Simulation summary

| crystal | space group | system | theory | remark | result |
|---|---|---|---|---|---|
| CrTiCN | Cm | - | PBE | - | mean density of states in a window of roughly ±0.4 eV centred on EF 0.352 states/eV per atom; maximum site-projected spin moment 1.697 μB |
| VMoW2S8 | Pmm2, orthorhombic | - | optB88-vdW | - | mean density of states in a window of roughly ±0.4 eV centred on EF 0.238 states/eV per atom |
| Sn4S3Se2Te3 | Pm, monoclinic | uniaxial [010] strain of -1.2% | vdW-DF2 | - | mean density of states in a window of roughly ±0.4 eV centred on EF 0.314 states/eV per atom |
| Zr2HfN3 | C2/m, monoclinic | [100], [010] shear strain component = +4.5% | r2SCAN | - | mean density of states in a window of roughly ±0.4 eV centred on EF 0.300 states/eV per atom |
| Re2W2S4TeSe3 | Pm, monoclinic | P = 0.5 GPa | PBE | - | mean density of states in a window of roughly ±0.4 eV centred on EF 0.388 states/eV per atom |
| PbAg2Te3 | Cc, monoclinic | - | r2SCAN | - | mean density of states in a window of roughly ±0.4 eV centred on EF 0.443 states/eV per atom |
| RuCo2IrSi8 | Pmmm | - | PBEsol | - | mean density of states in a window of roughly ±0.4 eV centred on EF 0.374 states/eV per atom |
| WCoP | Pnma, orthorhombic | +0.5% equibiaxial strain in (001) | PBE | doubtful: the average over energy may be far from the value at the Fermi level itself, and can even change the other way | mean density of states in a window of roughly ±0.4 eV centred on EF 0.632 states/eV per atom |
| Mo2Nb2S7Se | P3m1 | - | PBE+D3(BJ) | doubtful | mean density of states in a window of roughly ±0.4 eV centred on EF 0.365 states/eV per atom |
| Co3PtPd2O6 | C2/m, monoclinic | +1.5% equibiaxial strain in (010), other strain components zero | PBEsol | - | mean density of states in a window of roughly ±0.4 eV centred on EF 0.344 states/eV per atom; E_strain 8.571 meV per atom; average in-plane stress (tensile positive) 8.733 GPa |
| Ag3Li3F5Br | P3m1, trigonal | - | LDA | - | mean density of states in a window of roughly ±0.4 eV centred on EF 0.091 states/eV per atom |
| Mo2ZrHfSi2 | Pmc2_1, orthorhombic | +1.6% equibiaxial strain in (001) | LDA | - | mean density of states in a window of roughly ±0.4 eV centred on EF 0.500 states/eV per atom |
| CoNi3Si8 | Cmmm | - | WC | - | mean density of states in a window of roughly ±0.4 eV centred on EF 0.210 states/eV per atom |
| Al3B5N4As4 | Cm, monoclinic | in the unit cell of Al3B5N4P4 | PBE | doubtful: the average over energy may be far from the value at the Fermi level itself, and can even change the other way | mean density of states in a window of roughly ±0.4 eV centred on EF 0.178 states/eV per atom |
| TaW3S4Se4 | P-6m2, hexagonal | - | PBE | doubtful | mean density of states in a window of roughly ±0.4 eV centred on EF 0.211 states/eV per atom |
| WS3 | P6/mmm, hexagonal | - | GFN1-xTB (tight binding) | - | mean density of states in a window of roughly ±0.4 eV centred on EF 0.304 states/eV per atom; ΔE relative to P4/nmm 25.17 meV per atom |
| InB5N3P3 | P-6m2, hexagonal | - | rev-vdW-DF2 | doubtful | mean density of states in a window of roughly ±0.4 eV centred on EF 0.069 states/eV per atom |
| Nb2W2Se7Te | Pm, monoclinic | - | optB88-vdW | - | mean density of states in a window of roughly ±0.4 eV centred on EF 0.482 states/eV per atom |
| WTiN2 | P3m1, trigonal | - | PBEsol | - | mean density of states in a window of roughly ±0.4 eV centred on EF 0.363 states/eV per atom; total energy minus that of the P-6m2 configuration in which 8% of pairs are unlike -96.68 meV per atom |
| TiPO4 | Cmcm | - | PBEsol | doubtful | mean density of states in a window of roughly ±0.4 eV centred on EF 0.267 states/eV per atom |
| Au4Ga4SSe7 | P3m1 | at 2 GPa | PBE+D3 | - | mean density of states in a window of roughly ±0.4 eV centred on EF 0.490 states/eV per atom |
| Ag5Cu2Al5 | P3m1 | - | TPSS | doubtful | mean density of states in a window of roughly ±0.4 eV centred on EF 0.344 states/eV per atom |
| NbSi5C3Ge3 | P3m1, trigonal | +3.6% equibiaxial strain in (0001) | GFN1-xTB (tight binding) | - | mean density of states in a window of roughly ±0.4 eV centred on EF 0.502 states/eV per atom; E_strain 19.40 meV per atom; average in-plane stress (tensile positive) 4.923 GPa |
| HfTi4Se10 | P-3m1 | at 1.5 GPa | r²SCAN+rVV10 | - | mean density of states in a window of roughly ±0.4 eV centred on EF 0.232 states/eV per atom |
| WTi3Si8 | Amm2, orthorhombic | uniaxial [100] strain of +2% | r2SCAN | - | mean density of states in a window of roughly ±0.4 eV centred on EF 0.376 states/eV per atom; E_strain 4.395 meV per atom; axial stress under uniaxial loading (tensile positive) 5.052 GPa |
| ZrHfN2 | C2, monoclinic | - | PBE | - | mean density of states in a window of roughly ±0.4 eV centred on EF 0.305 states/eV per atom |
| Ag3AsO4 | P-43n, cubic | - | PBEsol | - | mean density of states in a window of roughly ±0.4 eV centred on EF 0.318 states/eV per atom |
| simple cubic Sn | - | - | MS2 | - | mean density of states in a window of roughly ±0.4 eV centred on EF 0.556 states/eV per atom |
| W2Ta2Ge3Si5 | Pm, monoclinic | uniaxial ε_[001] = +3.6%, ε⊥ = 0 | r2SCAN | - | mean density of states in a window of roughly ±0.4 eV centred on EF 0.256 states/eV per atom; E_strain 23.13 meV per atom; axial stress under uniaxial loading (tensile positive) 13.59 GPa |
| SnTi2WS8 | C2/m, monoclinic | uniaxial [001] strain of -1% | PBE | - | mean density of states in a window of roughly ±0.4 eV centred on EF 0.384 states/eV per atom; E_strain 0.570 meV per atom; axial stress under uniaxial loading (tensile positive) -0.686 GPa |
| SnTi5N6 | C2/m, monoclinic | +4.5% equibiaxial strain in (001) | LDA | - | mean density of states in a window of roughly ±0.4 eV centred on EF 0.541 states/eV per atom |
| Ti2MoHfO8 | Cmmm, orthorhombic | - | optB88-vdW | - | mean density of states in a window of roughly ±0.4 eV centred on EF 0.293 states/eV per atom; spin polarization around the Fermi energy 65.09 %; maximum site-projected spin moment 1.312 μB |